First-principles data

| formula | space group | functional | remark | formation energy per atom [eV per atom] |
|---|---|---|---|---|
| WCr₂PtN | No. 123 | r²SCAN | - | -0.34 |
| In₅AlP₅Bi | No. 156 | GGA-PBEsol | - | -0.15 |
| Ge₃TeSSe₄ | No. 156 | PET-MAD-S 1.6 (machine-learned potential) | doubtful: it includes the strain energy of another functional's geometry | -0.10 |
| LiBa₂CuP₂ | No. 187 | r²SCAN | - | -0.98 |
| MgGa₂GeN₄ | No. 25 | RPA@r²SCAN | - | -0.59 |
| MnN₂Se₂ | No. 164 | HSE06 | doubtful: it includes the strain energy of another functional's geometry | -0.27 |
| Mn₂HgC | No. 166 | r²SCAN | - | -0.02 |
| BaMn2Sn2 | I4/mmm | PET-OMat-S (machine-learned potential) | - | -0.15 |
| Ca2LaTaO6 | R-3 | LDA | doubtful: it includes the strain energy of another functional's geometry | -3.42 |
| ordered Cd₀.₂₅Hg₀.₇₅S | No. 160 | r²SCAN | - | -0.34 |
| In₂Au₄SbAs | No. 139 | LDA | doubtful: it includes the strain energy of another functional's geometry | -0.07 |
| K₂Hf₂O₅ | No. 12 | GGA-PBEsol | doubtful: two programs disagree under PBEsol | -2.80 |